Calculated properties

Within r²SCAN, BaPd6Sb4 (P-6m2) is found to have an electron occupation of the 5p subshell per barium atom of 6.0, an EF-referenced center of mass of the occupied Ba 5p partial DOS of -13.51 eV, an electron occupation of the 4d subshell per palladium atom of 9.4, an EF-referenced center of mass of the occupied Pd 4d partial DOS of -3.17 eV, an electron occupation of the 5s subshell per antimony atom of 1.6 and an EF-referenced center of mass of the occupied Sb 5s partial DOS of -9.94 eV. Within r²SCAN, LaPd2P2 (#139) is found to have an electron occupation of the 3p subshell per phosphorus atom of 3.5 and an EF-referenced center of mass of the occupied P 3p partial DOS of -4.52 eV. Co3B (#62) was studied in r²SCAN, where its nearest-neighbour Co–B distance equals 2.01 angstrom. SrCrAmO4 (#107) was studied in HSE, where its max abs(m) in Am atomic spheres equals 5.38 μB and its max abs(m) in Cr atomic spheres equals 2.34 μB. Within r²SCAN, BaSr2In2 (#127) is found to have a Sr quadrupolar coupling constant CQ (absolute value) of 38.4 MHz, a position of the highest-frequency peak in the strontium NQR spectrum of 6.37 MHz, an indium electric field gradient (Vzz) of 9.74 ×10²¹ V/m², an electric field gradient asymmetry η at the indium nucleus of 0.77, an In quadrupolar coupling constant CQ (absolute value) of 182 MHz and a position of the highest-frequency peak in the indium NQR spectrum of 28.8 MHz. Within r2SCAN shifted to the HSE06 gap, Ag2MnSnS4 (I-4) is found to have a n∞ of 2.50, a high-frequency dielectric constant of 6.25, a real part of the complex refractive index at 589 nm of 2.82, a Δn(λ → ∞) of 0.016, an optical anisotropy Δn (589 nm) of 0.045 and a threshold energy for direct absorption of 1 per micrometer of 1.83 eV. Y2Ni2Ga (#65) was studied in r²SCAN, where its partial DOS of Y 4d states at EF per eV and Y atom equals 0.49, its partial DOS of Ni 3d states at EF per eV and Ni atom equals 0.40, its partial DOS of Ga 4s states at EF per eV and Ga atom equals 0.035 and its partial DOS of Ga 4p states at EF per eV and Ga atom equals 0.48. ordered VI1.5Br1.5 (#6) was studied in r2SCAN+U+rVV10, where its DOS effective mass md* of the conduction band equals 4.5 mₑ, its effective density of states at the conduction band edge at 300 K equals 2.4e+20 cm⁻³, its gap to the next-higher conduction band in the same spin channel equals 0.00 eV, its effective mass (holes) equals 2.1 mₑ, its hole DOS mass mdh equals 3.0 mₑ and its effective valence band density of states (300 K) equals 1.3e+20 cm⁻³. Within r2SCAN+rVV10, Ag2NiV2Te6 (#2) is found to have a ⟨q_Bader⟩(Ag) of 0.18 e, a ⟨q_Bader⟩(Ni) of 0.16 e, a ⟨q_Bader⟩(V) of 1.11 e and a ⟨q_Bader⟩(Te) of -0.46 e. Within r²SCAN, V12AlSn2Sb (Pmmm) is found to have a cell volume per atom of 14.8 A^3/atom. YZn (#63) was studied in r²SCAN, where its yttrium electric field gradient (Vzz) equals -1.02 ×10²¹ V/m², its electric field gradient asymmetry η at the yttrium nucleus equals 0.29, its zinc electric field gradient (Vzz) equals 6.20 ×10²¹ V/m², its electric field gradient asymmetry η at the zinc nucleus equals 0.02, its Zn quadrupolar coupling constant CQ (absolute value) equals 18.3 MHz and its position of the highest-frequency peak in the zinc NQR spectrum equals 5.48 MHz. Within r²SCAN, NiRh3 (I4/mmm) is found to have a CIELAB lightness L* of 92, a CIELAB a* (+ red, − green) of -1, a b* value of 4 and a metric chroma C*ab of 4.